Within PBE0-D3(BJ), the gas-phase reaction WF5(OSiMe3) → WF5 + OSiMe3 is found to have a W-O bond length to the leaving ligand in the reactant of 1.807 Å, a total Wiberg-Mayer bond order to the leaving ligand of 1.14, a reciprocal of the compliance constant of the bond that breaks of 581 N/m, a total Bader charge of the departing ligand in the reactant complex of -0.38 e and an electronic bond dissociation energy without fragment relaxation of 572 kJ mol⁻¹.

the gas-phase reaction WO(OtBu)4 → WO(OtBu)3 + OtBu was studied in PBE0-D3(BJ), where its W-O bond length to the leaving ligand in the reactant equals 1.892 Å, its total Wiberg-Mayer bond order to the leaving ligand equals 0.84, its reciprocal of the compliance constant of the bond that breaks equals 338 N/m, its total Bader charge of the departing ligand in the reactant complex equals -0.55 e and its electronic bond dissociation energy without fragment relaxation equals 460 kJ mol⁻¹.

Within PBE0-D3(BJ), the gas-phase reaction WCl5(OMe) → WCl5 + OMe is found to have a W-O bond length to the leaving ligand in the reactant of 1.814 Å, a total Wiberg-Mayer bond order to the leaving ligand of 1.13, a reciprocal of the compliance constant of the bond that breaks of 467 N/m, a total Bader charge of the departing ligand in the reactant complex of -0.34 e and an electronic bond dissociation energy without fragment relaxation of 389 kJ mol⁻¹.

Within PBE0-D3(BJ), the gas-phase reaction WO → W + O (remark: spin-orbit coupling is treated only roughly; a ground state's spin is unsure) is found to have a W-O bond length to the leaving ligand in the reactant of 1.643 Å, a total Wiberg-Mayer bond order to the leaving ligand of 2.37, a reciprocal of the compliance constant of the bond that breaks of 1099 N/m, a total Bader charge of the departing ligand in the reactant complex of -0.81 e and an electronic bond dissociation energy without fragment relaxation of 643 kJ mol⁻¹.

Within PBE0-D3(BJ), the gas-phase reaction WO2I2 → WOI2 + O is found to have a W-O bond length to the leaving ligand in the reactant of 1.687 Å, a total Wiberg-Mayer bond order to the leaving ligand of 1.85, a reciprocal of the compliance constant of the bond that breaks of 925 N/m, a total Bader charge of the departing ligand in the reactant complex of -0.84 e and an electronic bond dissociation energy without fragment relaxation of 704 kJ mol⁻¹.

Within PBE0-D3(BJ), the gas-phase reaction WF3(OH)3 → WF3(OH)2 + OH is found to have a W-O bond length to the leaving ligand in the reactant of 1.862 Å, a total Wiberg-Mayer bond order to the leaving ligand of 1.01, a reciprocal of the compliance constant of the bond that breaks of 411 N/m, a total Bader charge of the departing ligand in the reactant complex of -0.48 e and an electronic bond dissociation energy without fragment relaxation of 507 kJ mol⁻¹.